| crystal | case | functional | remark | result |
|---|---|---|---|---|
| F-43m AlSb containing 2.7×10²⁰ cm⁻³ of Ge_Al defects (1.56% of Al sites) | periodic doping, neutral charge state, lattice vectors held at pristine r2SCAN+rVV10 values, SOC off | TASK on r2SCAN geometries | not checked against measurements | calculated center of gravity of the majority-spin in-gap impurity band relative to the valence-band maximum 1.34 eV; calculated bottom of the majority-spin impurity band in the band gap, measured from the valence band maximum 1.07 eV; calculated top of the majority-spin in-gap impurity band relative to the VBM 1.41 eV; degree of filling of the spin-majority impurity band in the forbidden gap 95 %; percentage germanium character of the dopant-induced in-gap band in the majority spin channel 22 %; contribution from the neighbours of Ge to the impurity band in the band gap (majority spin) 53 % |
| α-Ga2O3 (R-3c) with Ce on 6.25% of the Ga sites (2.6×10²¹ cm⁻³) | periodic array of neutral dopants, at the undoped r2SCAN lattice, no spin-orbit coupling | LAK on r2SCAN geometries | not checked against measurements; dopant states pin the Fermi level, so the carrier count is an estimate | calculated center of gravity of the majority-spin in-gap impurity band relative to the valence-band maximum 0.24 eV; calculated bottom of the majority-spin impurity band in the band gap, measured from the valence band maximum 0.06 eV; calculated top of the majority-spin in-gap impurity band relative to the VBM 0.35 eV; degree of filling of the spin-majority impurity band in the forbidden gap 100 %; percentage cerium character of the dopant-induced in-gap band in the majority spin channel 7 %; contribution from the neighbours of Ce to the impurity band in the band gap (majority spin) 46 % |
| C-substituted GaAlAs₂ (P-4m2, 12.5% of the Ga sublattice, dopant concentration 1.4×10²¹ cm⁻³) | atomically ordered alloy, neutral dopants on a regular lattice, r2SCAN cell of the dopant-free crystal, SOC off | HSE06 on r2SCAN geometries | not checked against measurements; its carriers are neither clearly free nor bound | calculated center of gravity of the majority-spin in-gap impurity band relative to the valence-band maximum 1.35 eV; calculated bottom of the majority-spin impurity band in the band gap, measured from the valence band maximum 0.66 eV; calculated top of the majority-spin in-gap impurity band relative to the VBM 1.46 eV; degree of filling of the spin-majority impurity band in the forbidden gap 75 %; percentage carbon character of the dopant-induced in-gap band in the majority spin channel 21 %; contribution from the neighbours of C to the impurity band in the band gap (majority spin) 37 % |
| N-doped 2H-MoTe₂ (P63/mmc) with 2.08% of Te sites substituted (5.4×10²⁰ cm⁻³) | layered bulk, periodic dopants (q = 0), undoped r2SCAN+rVV10 cell, w/o SOC | LAK on r2SCAN+rVV10 geometries | not checked against measurements; its carriers are neither clearly free nor bound; the valence band edge is ill-defined | calculated center of gravity of the majority-spin in-gap impurity band relative to the valence-band maximum 0.07 eV; calculated bottom of the majority-spin impurity band in the band gap, measured from the valence band maximum -0.03 eV; calculated top of the majority-spin in-gap impurity band relative to the VBM 0.17 eV; degree of filling of the spin-majority impurity band in the forbidden gap 97 %; percentage nitrogen character of the dopant-induced in-gap band in the majority spin channel 7 %; contribution from the neighbours of N to the impurity band in the band gap (majority spin) 15 % |
| Pb-doped InGaZnO₄ (R3m, 11.1% of In sites substituted, 1.4×10²¹ cm⁻³) | host crystal with unmixed Ga and Zn layers at its undoped r2SCAN lattice constants, regularly spaced neutral dopants, without spin-orbit effects | LAK on r2SCAN geometries | not checked against measurements; its carriers are neither clearly free nor bound | calculated center of gravity of the majority-spin in-gap impurity band relative to the valence-band maximum 1.39 eV; calculated bottom of the majority-spin impurity band in the band gap, measured from the valence band maximum 1.02 eV; calculated top of the majority-spin in-gap impurity band relative to the VBM 1.47 eV; degree of filling of the spin-majority impurity band in the forbidden gap 97 %; percentage lead character of the dopant-induced in-gap band in the majority spin channel 34 %; contribution from the neighbours of Pb to the impurity band in the band gap (majority spin) 51 % |
| F-43m AlP containing 3.8×10²⁰ cm⁻³ of C_Al defects (1.56% of Al sites) | periodic dopants in charge state q = 0, undoped lattice parameters from r2SCAN, w/o SOC | LAK on r2SCAN geometries | not checked against measurements | calculated center of gravity of the majority-spin in-gap impurity band relative to the valence-band maximum 1.76 eV; calculated bottom of the majority-spin impurity band in the band gap, measured from the valence band maximum 1.52 eV; calculated top of the majority-spin in-gap impurity band relative to the VBM 1.82 eV; degree of filling of the spin-majority impurity band in the forbidden gap 97 %; percentage carbon character of the dopant-induced in-gap band in the majority spin channel 23 %; contribution from the neighbours of C to the impurity band in the band gap (majority spin) 42 % |
| In₂O₃ in the Ia-3 structure with 3.12% substitution of In by Re (9.5×10²⁰ cm⁻³) | r2SCAN cell dimensions of the dopant-free crystal, periodic neutral dopants on 6-coordinate sites with O ligands, local point group -3, spin-orbit effects excluded | r2SCAN | not checked against measurements | calculated center of gravity of the majority-spin in-gap impurity band relative to the valence-band maximum 1.40 eV; calculated bottom of the majority-spin impurity band in the band gap, measured from the valence band maximum 1.25 eV; calculated top of the majority-spin in-gap impurity band relative to the VBM 1.48 eV; degree of filling of the spin-majority impurity band in the forbidden gap 100 %; percentage rhenium character of the dopant-induced in-gap band in the majority spin channel 65 %; contribution from the neighbours of Re to the impurity band in the band gap (majority spin) 18 % |
| Re-doped InGaZnO₄ (R3m, 11.1% of In sites substituted, 1.4×10²¹ cm⁻³) | host crystal with unmixed Ga and Zn layers at its undoped r2SCAN lattice constants, regularly spaced neutral dopants, without spin-orbit effects | HSE06 on r2SCAN geometries | not checked against measurements | calculated center of gravity of the majority-spin in-gap impurity band relative to the valence-band maximum 1.05 eV; calculated bottom of the majority-spin impurity band in the band gap, measured from the valence band maximum 0.89 eV; calculated top of the majority-spin in-gap impurity band relative to the VBM 1.14 eV; degree of filling of the spin-majority impurity band in the forbidden gap 100 %; percentage rhenium character of the dopant-induced in-gap band in the majority spin channel 65 %; contribution from the neighbours of Re to the impurity band in the band gap (majority spin) 19 % |
| α-Ga₂O₃ (R-3c) doped with Nb on 3.12% of the Ga sites (1.3×10²¹ cm⁻³) | periodic dopants in charge state q = 0, undoped lattice parameters from r2SCAN, w/o SOC | HSE06 on r2SCAN geometries | not checked against measurements | calculated center of gravity of the majority-spin in-gap impurity band relative to the valence-band maximum 4.21 eV; calculated bottom of the majority-spin impurity band in the band gap, measured from the valence band maximum 4.20 eV; calculated top of the majority-spin in-gap impurity band relative to the VBM 4.22 eV; degree of filling of the spin-majority impurity band in the forbidden gap 100 %; percentage niobium character of the dopant-induced in-gap band in the majority spin channel 80 %; contribution from the neighbours of Nb to the impurity band in the band gap (majority spin) 11 % |
| cerium-doped α-Ga₂O₃, R-3c, with Ce substituting for 1.56% of the Ga atoms (6.5×10²⁰ /cm³) | periodic dopants in charge state q = 0, undoped lattice parameters from r2SCAN, w/o SOC | LAK on r2SCAN geometries | not checked against measurements; dopant states pin the Fermi level, so the carrier count is an estimate | calculated center of gravity of the majority-spin in-gap impurity band relative to the valence-band maximum 0.12 eV; calculated bottom of the majority-spin impurity band in the band gap, measured from the valence band maximum 0.10 eV; calculated top of the majority-spin in-gap impurity band relative to the VBM 0.15 eV; degree of filling of the spin-majority impurity band in the forbidden gap 100 %; percentage cerium character of the dopant-induced in-gap band in the majority spin channel 7 %; contribution from the neighbours of Ce to the impurity band in the band gap (majority spin) 44 % |
| Zn₂SnO₄ (P₄₁₂₂) doped with Mo on 6.25% of the Sn sites (7.7×10²⁰ cm⁻³) | periodic dopants in charge state q = 0, undoped lattice parameters from r2SCAN, w/o SOC | r2SCAN | not checked against measurements | calculated center of gravity of the majority-spin in-gap impurity band relative to the valence-band maximum 1.77 eV; calculated bottom of the majority-spin impurity band in the band gap, measured from the valence band maximum 1.68 eV; calculated top of the majority-spin in-gap impurity band relative to the VBM 1.86 eV; degree of filling of the spin-majority impurity band in the forbidden gap 100 %; percentage molybdenum character of the dopant-induced in-gap band in the majority spin channel 73 %; contribution from the neighbours of Mo to the impurity band in the band gap (majority spin) 16 % |
| GaP (F-43m) with Ge on 6.25% of the Ga sites (1.5×10²¹ cm⁻³) | periodic array of neutral dopants, at the undoped r2SCAN lattice, no spin-orbit coupling | TASK on r2SCAN geometries | not checked against measurements; its carriers are neither clearly free nor bound | calculated center of gravity of the majority-spin in-gap impurity band relative to the valence-band maximum 2.23 eV; calculated bottom of the majority-spin impurity band in the band gap, measured from the valence band maximum 1.77 eV; calculated top of the majority-spin in-gap impurity band relative to the VBM 2.38 eV; degree of filling of the spin-majority impurity band in the forbidden gap 81 %; percentage germanium character of the dopant-induced in-gap band in the majority spin channel 26 %; contribution from the neighbours of Ge to the impurity band in the band gap (majority spin) 38 % |
| HfS₂ (P-3m1) with 2.08% Ta substitution for Hf (3.1×10²⁰ cm⁻³) | layered bulk, periodic dopants (q = 0), undoped r2SCAN+rVV10 cell, w/o SOC | LAK on r2SCAN+rVV10 geometries | not checked against measurements; its carriers are neither clearly free nor bound | calculated center of gravity of the majority-spin in-gap impurity band relative to the valence-band maximum 1.47 eV; calculated bottom of the majority-spin impurity band in the band gap, measured from the valence band maximum 1.41 eV; calculated top of the majority-spin in-gap impurity band relative to the VBM 1.62 eV; degree of filling of the spin-majority impurity band in the forbidden gap 73 %; percentage tantalum character of the dopant-induced in-gap band in the majority spin channel 40 %; contribution from the neighbours of Ta to the impurity band in the band gap (majority spin) 12 % |
| 2H-phase WSe₂ (P63/mmc) with 6.25% substitution of F for Se (dopant density 2.0×10²¹ cm⁻³) | bulk layered crystal, periodic neutral dopants, undoped r2SCAN+rVV10 lattice, site symmetry m, no SOC | TASK on r2SCAN+rVV10 geometries | not checked against measurements; another form is close in energy, and other methods may prefer it | calculated center of gravity of the majority-spin in-gap impurity band relative to the valence-band maximum 0.28 eV; calculated bottom of the majority-spin impurity band in the band gap, measured from the valence band maximum 0.12 eV; calculated top of the majority-spin in-gap impurity band relative to the VBM 0.41 eV; degree of filling of the spin-majority impurity band in the forbidden gap 100 %; percentage fluorine character of the dopant-induced in-gap band in the majority spin channel 6 %; contribution from the neighbours of F to the impurity band in the band gap (majority spin) 75 % |
| F-43m SiGe containing 3.7×10²⁰ cm⁻³ of Cd_Ge defects (1.56% of Ge sites) | atomically ordered alloy, neutral dopants on a regular lattice, r2SCAN cell of the dopant-free crystal, SOC off | TASK on r2SCAN geometries | not checked against measurements; its carriers are neither clearly free nor bound; the valence band edge is ill-defined | calculated center of gravity of the majority-spin in-gap impurity band relative to the valence-band maximum 0.10 eV; calculated bottom of the majority-spin impurity band in the band gap, measured from the valence band maximum 0.00 eV; calculated top of the majority-spin in-gap impurity band relative to the VBM 0.27 eV; degree of filling of the spin-majority impurity band in the forbidden gap 43 %; percentage cadmium character of the dopant-induced in-gap band in the majority spin channel 13 %; contribution from the neighbours of Cd to the impurity band in the band gap (majority spin) 20 % |
| F-43m AlP containing 7.6×10²⁰ cm⁻³ of C_Al defects (3.12% of Al sites) | periodic dopants in charge state q = 0, undoped lattice parameters from r2SCAN, w/o SOC | r2SCAN | not checked against measurements | calculated center of gravity of the majority-spin in-gap impurity band relative to the valence-band maximum 1.52 eV; calculated bottom of the majority-spin impurity band in the band gap, measured from the valence band maximum 1.22 eV; calculated top of the majority-spin in-gap impurity band relative to the VBM 1.60 eV; degree of filling of the spin-majority impurity band in the forbidden gap 89 %; percentage carbon character of the dopant-induced in-gap band in the majority spin channel 23 %; contribution from the neighbours of C to the impurity band in the band gap (majority spin) 40 % |
| Tl-doped ZnO (P63mc, 1.39% of Zn sites substituted, 5.9×10²⁰ cm⁻³) | periodic dopants in charge state q = 0, undoped lattice parameters from r2SCAN, w/o SOC | LAK on r2SCAN geometries | not checked against measurements; its carriers are neither clearly free nor bound | calculated center of gravity of the majority-spin in-gap impurity band relative to the valence-band maximum 1.38 eV; calculated bottom of the majority-spin impurity band in the band gap, measured from the valence band maximum 1.03 eV; calculated top of the majority-spin in-gap impurity band relative to the VBM 1.47 eV; degree of filling of the spin-majority impurity band in the forbidden gap 93 %; percentage thallium character of the dopant-induced in-gap band in the majority spin channel 30 %; contribution from the neighbours of Tl to the impurity band in the band gap (majority spin) 41 % |
| α-Ga2O3 (R-3c) with Mo on 1.56% of the Ga sites (6.5×10²⁰ cm⁻³) | periodic array of neutral dopants, at the undoped r2SCAN lattice, no spin-orbit coupling | TASK on r2SCAN geometries | not checked against measurements | calculated center of gravity of the majority-spin in-gap impurity band relative to the valence-band maximum 2.94 eV; calculated bottom of the majority-spin impurity band in the band gap, measured from the valence band maximum 2.91 eV; calculated top of the majority-spin in-gap impurity band relative to the VBM 3.01 eV; degree of filling of the spin-majority impurity band in the forbidden gap 100 %; percentage molybdenum character of the dopant-induced in-gap band in the majority spin channel 79 %; contribution from the neighbours of Mo to the impurity band in the band gap (majority spin) 13 % |
| cubic SrTiO3 (Pm-3m) with Mo on 12.5% of the Ti sites (2.1×10²¹ cm⁻³) | periodic array of neutral dopants, at the undoped r2SCAN lattice, no spin-orbit coupling | TASK on r2SCAN geometries | not checked against measurements; its carriers are neither clearly free nor bound | calculated center of gravity of the majority-spin in-gap impurity band relative to the valence-band maximum 2.46 eV; calculated bottom of the majority-spin impurity band in the band gap, measured from the valence band maximum 1.95 eV; calculated top of the majority-spin in-gap impurity band relative to the VBM 2.73 eV; degree of filling of the spin-majority impurity band in the forbidden gap 67 %; percentage molybdenum character of the dopant-induced in-gap band in the majority spin channel 60 %; contribution from the neighbours of Mo to the impurity band in the band gap (majority spin) 16 % |
| diamond (Fd-3m) with N on 3.12% of the C sites (5.5×10²¹ cm⁻³) | periodic array of neutral dopants, at the undoped r2SCAN lattice, site symmetry 3m, no spin-orbit coupling | HSE06 on r2SCAN geometries | not checked against measurements; the valence band edge is ill-defined | calculated center of gravity of the majority-spin in-gap impurity band relative to the valence-band maximum 2.37 eV; calculated bottom of the majority-spin impurity band in the band gap, measured from the valence band maximum 1.93 eV; calculated top of the majority-spin in-gap impurity band relative to the VBM 2.69 eV; degree of filling of the spin-majority impurity band in the forbidden gap 100 %; percentage nitrogen character of the dopant-induced in-gap band in the majority spin channel 27 %; contribution from the neighbours of N to the impurity band in the band gap (majority spin) 48 % |
| Zn2SnO4 (P4122) with Mo on 3.12% of the Zn sites (7.7×10²⁰ cm⁻³) | periodic array of neutral dopants, site beside 6 O, at the undoped r2SCAN lattice, no spin-orbit coupling | TASK on r2SCAN geometries | not checked against measurements | calculated center of gravity of the majority-spin in-gap impurity band relative to the valence-band maximum 1.78 eV; calculated bottom of the majority-spin impurity band in the band gap, measured from the valence band maximum 1.60 eV; calculated top of the majority-spin in-gap impurity band relative to the VBM 1.91 eV; degree of filling of the spin-majority impurity band in the forbidden gap 100 %; percentage molybdenum character of the dopant-induced in-gap band in the majority spin channel 78 %; contribution from the neighbours of Mo to the impurity band in the band gap (majority spin) 13 % |